Computed values

## CaAg5In7 (Imm2)
r2SCAN results
mean formation energy of a set of vacancies: 0.17 eV

## Bi2LiNa (P4/mmm, tetragonal)
r2SCAN results
mean formation energy of a set of vacancies: 0.49 eV

## Sn2CoLa6 (Fm-3m, cubic)
r2SCAN results
mean formation energy of a set of vacancies: 1.23 eV

## Au4Th3Si4 (Immm, orthorhombic)
r2SCAN results
mean formation energy of a set of vacancies: 1.22 eV